DFT results

1. tetragonal Rb₂TiBrCl₅ (I4mm): HSE06 calculated band gap 3.19 eV
2. Ta4MoVC6 (C2/m), (100) surface, 9.3 Å film: SG4 (remark: doubtful) density of states within about 0.2 eV of the Fermi level 0.355 states/eV per atom